Calculations on Al diffusion along the Σ13 (510)[001] symmetric tilt grain boundary in bcc Mo with PBEsol (remark: the same calculation in r2SCAN missed its lab check) yield a migration energy of the Al–vacancy pair on Mo sites along [1-50] of 3.15 eV and an Em^[001] (Al interstitial/interstitialcy) of 1.77 eV.